Cs2WO4 (cesium tungstate) (space group #121)
functional: DFT-HSE06
remark: without LO-TO splitting
highest Γ-point phonon frequency: 955 1/cm